DFT results

CrB-type nickel monoboride
functional: r2SCAN
Ni RMS displacement per axis at 0 K: 0.039 Å
B RMS displacement per axis at 0 K: 0.055 Å

BaO4Sn3 (space group P-62c)
functional: r2SCAN
Ba RMS displacement per axis at 0 K: 0.039 Å
Sn RMS displacement per axis at 0 K: 0.038 Å
O RMS displacement per axis at 0 K: 0.063 Å

neodymium ruthenate (space group Fd-3m)
functional: r2SCAN
Nd RMS displacement per axis at 0 K: 0.034 Å
Ru RMS displacement per axis at 0 K: 0.030 Å
O RMS displacement per axis at 0 K: 0.054 Å

Sr2Bi2Ti2OF2 (space group I4/mmm)
functional: r2SCAN
Sr RMS displacement per axis at 0 K: 0.043 Å
Bi RMS displacement per axis at 0 K: 0.033 Å
Ti RMS displacement per axis at 0 K: 0.045 Å
O RMS displacement per axis at 0 K: 0.056 Å
F RMS displacement per axis at 0 K: 0.063 Å